Calculations on an O atom (bonded to 3 Ga; 2.43 Å from the defect) at an O vacancy holding one H (charge +1; as H on metal; the missing O was bonded to 4 Ga; nearest metals Ga at 1.8 Å, Ga at 2.1 Å, Ga at 2.2 Å, Ga at 2.3 Å and Ga at 3.4 Å) in amorphous-phase Ga₂O₃ with r2SCAN (remark: such values missed their lab check; a learned potential made the glass) yield a quadrupole coupling C_Q of ¹⁷O of 5.98 MHz and a field-gradient asymmetry η of 0.44.